formula, symmetry, system, theory, remark, result, experiment
V3PdCu, I4mm, "(110) surface plane, thickness t = 6.4 Å", PBEsol+DMFT, -, largest lasting moment of a d shell in the paramagnet 0.705 μB; largest instantaneous moment of a d shell 2.143 μB; mass enhancement of the quasiparticles 1.508, -
KBiSSe, R3m, "(11-20) surface plane, thickness t = 8.3 Å", PBEsol, -, surface energy 0.4 J/m2, -
Pt5Pd, P4/mmm, -, r2SCAN+SOC, doubtful: it includes the strain energy of another functional's geometry, energy of formation 0.0 eV/atom, -
TaW3N4, P-6m2, "(11-20) surface plane, thickness t = 4.3 Å", HSE06, -, work function 4.0 eV, -
Ti6Ir7Al16, Fm-3m, "cadmium-for-aluminum substitution (13-fold site), sublattice concentration 1/16", SOGGA, doubtful, density of states within about 0.4 eV of the Fermi level 0.601 states/eV per atom, -
Mg4IrCu, I422, "Pb substituting for Mg, 1 in 32", BLYP, -, density of states within about 0.4 eV of the Fermi level 0.301 states/eV per atom, -
CuSn2, Fm-3m, -, HSEsol, -, theoretical band gap 0.0 eV, -
MgCd3Hg2S6, Cm, "aluminum-for-mercury substitution (site 1 of 2), sublattice concentration 1/6", PBEsol, -, substitution energy -1.4 eV, -
Na3TaS4, I-42m, "(100) surface plane, thickness t = 6.2 Å", HISS, -, theoretical smallest direct gap 4.026 eV, -
hexagonal close-packed Sn, -, "(0001) surface plane, thickness t = 10.7 Å", r²SCAN, -, surface energy 0.3 J/m2, "Sn (I41/amd): mean surface energy = 0.685 J/m² (in Sn vapour, wire stretching)"
YAgS2, C2/m, -, LDA, -, hole mass (harmonic mean over directions) 0.410 m_e, -
LaAg2CdIn, P4/mmm, -, revTPSS, doubtful: it includes the strain energy of another functional's geometry, energy of formation -0.2 eV/atom, -